When substitutional Ga complexed with substitutional Al (Ga_Si–Al_Si) in Si-I (charge -1, spin 1/2, about C3v symmetry, nucleus: Si with 4 Si at 2.35 to 2.36 Å, 7.85 Å from the atom with the most spin, mean of 3 alike) is calculated with r2SCAN on HSE06 geometries (remark: the isotropic part lacks core polarization), the isotropic ²⁹Si hyperfine coupling a is -6.69 MHz and the axial ²⁹Si hyperfine coupling b (A∥ = a + 2b) is -1.35 MHz. We ran DD-PBE0 on HSE06 geometries on a Si monovacancy complexed with a Ge monovacancy (V_Si–V_Ge) in zinc-blende SiGe (space group F-43m) (an ordered alloy, charge +1, spin 1/2, about Cs symmetry, nucleus: Si with 3 Ge at 2.42 to 2.54 Å, 3.65 Å from the atom with the most spin, mean of 2 alike) (remark: the isotropic part lacks core polarization) and found that its isotropic ²⁹Si hyperfine coupling a is -28.5 MHz and its axial ²⁹Si hyperfine coupling b (A∥ = a + 2b) is -1.45 MHz. We ran HSE06 hybrid DFT on a vacancy of O next to a vacancy of O in α-quartz SiO2 (space group P3221) (charge -1, spin 1/2, about C2 symmetry, nucleus: Si with 3 O at 1.66 to 1.68 Å and 1 Si at 2.53 Å, 2.53 Å from the atom with the most spin, mean of 2 alike) (remark: the isotropic part lacks core polarization) and found that its isotropic ²⁹Si hyperfine coupling a is -533 MHz and its axial ²⁹Si hyperfine coupling b (A∥ = a + 2b) is -19.2 MHz. When Hf substituting for Si (Hf_Si) in β-Si3N4 (space group P63/m) (charge -1, spin 1/2, about Cs symmetry, nucleus: Si with 4 N at 1.68 to 1.78 Å, 2.9 Å from the atom with the most spin, mean of 2 alike) is calculated with r2SCAN on HSE06 geometries (remark: the isotropic part lacks core polarization), the isotropic ²⁹Si hyperfine coupling a is -0.02 MHz and the axial ²⁹Si hyperfine coupling b (A∥ = a + 2b) is -6.66 MHz. We ran PBEsol on HSE06 geometries on a Si monovacancy complexed with a C monovacancy (V_Si–V_C) in 3C-SiC (3C polytype, charge -1, spin 1/2, about Cs symmetry, nucleus: Si with 4 C at 1.88 to 1.89 Å, 4.63 Å from the atom with the most spin, mean of 2 alike) (remark: the isotropic part lacks core polarization) and found that its isotropic ²⁹Si hyperfine coupling a is -5.62 MHz and its axial ²⁹Si hyperfine coupling b (A∥ = a + 2b) is -1.11 MHz. When H in an interstitial position complexed with O on the N site (H_i–O_N) in sinoite (Si2N2O) (charge -1, spin 1/2, about C1 symmetry, nucleus: Si with 1 H at 1.47 Å, 1 O at 1.66 Å, 2 N at 1.80 to 1.81 Å and 1 Si at 2.48 Å, 2.48 Å from the atom with the most spin) is calculated with HSE06 hybrid DFT (remark: this charge is never the stable one; the isotropic part lacks core polarization), the isotropic ²⁹Si hyperfine coupling a is 3.42 MHz and the axial ²⁹Si hyperfine coupling b (A∥ = a + 2b) is -15.5 MHz. When P substituting for Si (P_Si) in zircon-type HfSiO4 (charge -2, spin 1/2, about C1 symmetry, nucleus: Si with 4 O at 1.66 to 1.75 Å and 1 P at 2.44 Å, 2.44 Å from the atom with the most spin) is calculated with r2SCAN on HSE06 geometries (remark: this charge is never the stable one; the isotropic part lacks core polarization), the isotropic ²⁹Si hyperfine coupling a is -48.5 MHz and the axial ²⁹Si hyperfine coupling b (A∥ = a + 2b) is -4.90 MHz.